{"formula": "H-terminated Si(100)-(2×1) with one H per dimer atom", "case": "reaction Si-H* + Cu(hfac)(vtms) → Si-Cu(vtms)* + Hhfac (ligand exchange on a hydrogen-ended surface; vtms = vinyltrimethylsilane), 1.18 nm² supercell", "xc": "RPBE//r²SCAN+rVV10", "remark": "not checked against measurements; crowded by its periodic images", "activation energy from the adsorbed state [eV]": 1.43, "energy of the activated complex with the isolated reactants taken as zero [eV]": 1.92, "reverse activation energy relative to the adsorbed products [eV]": 0.23}
{"formula": "amorphous In-Zn oxide (In:Zn = 1:2)", "case": "Zn atom (bonded to 4 O at 1.93 to 2.13 Å), defect-free, quenched sample 6", "xc": "HSE06 on r²SCAN geometries", "remark": "such values missed their lab check; a learned potential made the glass", "C_Q (e²qQ/h) of ⁶⁷Zn [MHz]": 19.9}
{"formula": "amorphous SiO2 with 4.1 OH per nm²", "case": "band of the O-H stretch of hydrogen-bonded OH bonded to Si (the lower in wavenumber of 2 such; one mode per cell) at the reacting site before the step (O)2Hf(NEtMe)2* + H2O → (O)2Hf(NEtMe)(OH)* + HNEtMe (earlier: Hf(NEtMe)4 binds at O-H and loses NEtMe as HNEtMe, then the grafted group loses NEtMe as HNEtMe to another O-H), 1.5 nm² cell", "xc": "DFT-PBEsol", "remark": "such values missed their lab check in r2SCAN+rVV10; one small patch, and a learned potential made the glass", "harmonic vibrational frequency [1/cm]": 3228}
{"formula": "hexagonal gallium mononitride", "case": "complex formed by a Fe substitutional on Ga and a Si substitutional on Ga, charge +1, spin 5/2, about C1 symmetry, nucleus: Ga with 4 N at 1.94 to 1.96 Å, 3.2 Å from the atom with the most spin", "xc": "DFT-HSE06", "remark": "the isotropic part lacks core polarization", "isotropic hyperfine parameter a(⁶⁹Ga) [MHz]": 5.95, "axial hyperfine coupling constant b of ⁶⁹Ga (with A∥ = a + 2b) [MHz]": 1.02}
{"formula": "SiClN(CH3)2* dissociation into N(CH3)2* and SiCl* on the Si/Ti-terminated Ti5Si3(0001) surface", "xc": "optB88-vdW//rev-vdW-DF2", "remark": "not checked against measurements; the program warned about an electronic state", "energy of reaction with all species adsorbed separately [eV]": 0.32}
{"formula": "the reaction Ru(chd)(CO)3(g) + 1/3 O3(g) → Ru(s) + C6H6(g) + 3 CO(g) + H2O(g)", "case": "chd: 1,3-cyclohexadiene", "xc": "optB88-vdW//rev-vdW-DF2", "remark": "this method missed its lab check, putting depositions too far uphill", "reaction energy from total electronic energies [eV]": -0.36, "free energy of reaction, ΔGr, at 200 °C and a partial pressure of 1 bar for each gas [eV]": -3.09, "free energy of reaction, ΔGr, at 300 °C and a partial pressure of 1 bar for each gas [eV]": -3.61, "free energy of reaction, ΔGr, at 400 °C and a partial pressure of 1 bar for each gas [eV]": -4.13}
{"formula": "rhenium (Re)", "sg": "P63/mmc", "case": "[10-10] tensile deformation with full transverse and shear relaxation", "xc": "DFT-r2SCAN", "remark": "in r2SCAN the structure is unstable, or nearly so, even before it's strained", "σ_true (tension, ε = 15%) [GPa]": 41.4, "σ_true (tension, ε = 17.5%) [GPa]": 44.7, "σ_true (tension, ε = 20%) [GPa]": 46.8, "σ_true (tension, ε = 22.5%) [GPa]": 47.7, "σ_true (tension, ε = 25%) [GPa]": 47.9, "σ_true (tension, ε = 27.5%) [GPa]": 46.4}
{"formula": "Ar at the Σ11 (332) symmetric tilt grain boundary about [1-10] in bcc Mo", "case": "1 solute atom per 0.93 nm²", "xc": "DFT-r2SCAN", "remark": "only its sign was checked against measurements", "free-surface minus interface segregation energy per solute atom (Rice-Wang, negative = embrittling), with the most stable site on either fracture surface [eV]": -6.49, "change in work of separation per unit area (solute at its most stable site on either fracture surface) [J/m²]": -1.12}
{"formula": "gaseous Si(O)Me2", "case": "name: dimethyloxosilicon", "xc": "G0W0@ωB97X-D3(BJ)//ωB97X-D3(BJ)", "vertical ionization energy from occupied level 7 (counted from the HOMO, degenerate levels as one) [eV]": 15.9}
{"formula": "amorphous Si2N2O surface with 1.7 NH2/nm², 3.4 OH/nm² and 3.4 NH/nm²", "case": "etch step (*NH)2(*O)Si(OH) + HF(g) + NH3(g) → (*NH)2SiF(OH) + *OH + NH3(g) (HF breaking the Si-O back bond, with NH3 as the proton's relay), Si site, starting coordination 2 O (1.62, 1.66 Å) + 2 N (1.70, 1.73 Å), rupture of the 1.66 Å bond, lateral cell area 1.18 nm²", "xc": "HSE06-D3(BJ)//r²SCAN+rVV10", "remark": "not checked against measurements; its edge-sharing tetrahedra may be unusually reactive; one patch of a glass that a learned potential made; one site of one small amorphous model; the surface is metastable, as it has a lower form", "reaction energy from separated reactants to separated products [eV]": -0.77, "reaction energy before product desorption (relative to isolated reactants) [eV]": -1.30, "E_des of the gaseous product [eV]": 0.53}
{"formula": "amorphous In-Ga-Zn oxide (In:Ga:Zn = 5:1:6)", "case": "O atom (neighbours In at 2.09 Å (which has 5 O), Zn at 2.09 Å (5 O), In at 2.15 Å (6 O), In at 2.20 Å (6 O)), defect-free, quenched sample 7, 1 eV broadening, energy scale calibrated to ZnO's measured peak", "xc": "r²SCAN with a full core hole", "remark": "not checked against measurements; a learned potential made the glass", "O K-edge absorption cross section at the 1st of 3 peaks [Mb]": 0.64, "oxygen K-edge photoabsorption cross section at peak 2 of 3 [Mb]": 0.79, "photoabsorption cross-section σ at the 3rd of 3 O K-edge peaks [Mb]": 0.84}
{"formula": "beta-gallium sesquioxide", "sg": "C2/m", "case": "complex formed by a Fe substitutional on Ga and a Li substitutional on Ga, charge 0, spin 5/2, on the Ga site with 4 O at a mean 1.84 Å and the Ga site with 6 O at a mean 2.00 Å, about C1 symmetry, nucleus: O with 1 Li at 2.00 Å and 2 Ga at 2.01 to 2.02 Å, 4.3 Å from the atom with the most spin", "xc": "DFT-HSE06", "integrated p spin density inside the atomic PAW sphere [electrons]": 0.724}